o-HfO2 (space group Pca21), Mg(Hf)–Mg(Hf) complex, charge -1, spin 1/2, about C1 symmetry, nucleus: O with 3 Hf at 2.12 to 2.21 Å and 1 Mg at 2.16 Å, 2.99 Å from the atom with the most spin | r2SCAN on HSE06 geometries (remark: this charge is never the stable one; the electron may be partly the host's own) | oxygen-17 quadrupole coupling constant (QCC) 1.26 MHz | net spin within the atom's Voronoi cell 0.031 electrons
monoclinic ZrO2, point defect Ag(Zr), charge 0, spin 1/2, about C1 symmetry, nucleus: O with 2 Zr at 2.08 to 2.12 Å and 1 O at 2.36 Å, with the most spin | r2SCAN on HSE06 geometries (remark: a lower, rearranged state exists) | oxygen-17 quadrupole coupling constant (QCC) -12.1 MHz | net spin within the atom's Voronoi cell 0.730 electrons
α-Al2O3, C(Al)–F(O) complex, charge +3, spin 1/2, about C1 symmetry, nucleus: O with 3 Al at 1.88 to 2.00 Å, with the most spin | r2SCAN on HSE06 geometries | oxygen-17 quadrupole coupling constant (QCC) -10.1 MHz | net spin within the atom's Voronoi cell 0.668 electrons
ZrHfO4 (space group Pc), F(O)–Sr(Hf) complex, polar orthorhombic phase, Hf and Zr in alternate (001) planes, charge 0, spin 1/2, on the O site with 2 Hf and 1 Zr at a mean 2.11 Å, about C1 symmetry, nucleus: O with 1 Hf at 2.01 Å, 1 Zr at 2.14 Å, 1 O at 2.26 Å and 1 Sr at 2.52 Å, 2.26 Å from the atom with the most spin | r2SCAN on HSE06 geometries (remark: this charge is never the stable one; the defect's images may have set the spin's place) | oxygen-17 quadrupole coupling constant (QCC) -6.82 MHz | net spin within the atom's Voronoi cell 0.437 electrons